1. ZnHf (P4/nmm, #129): r2SCAN volume 18.0 Å³/atom
2. CaLaPt2Zn2 (P-3m1): MACE-MPA-0 (machine-learned potential) volume 22.0 Å³/atom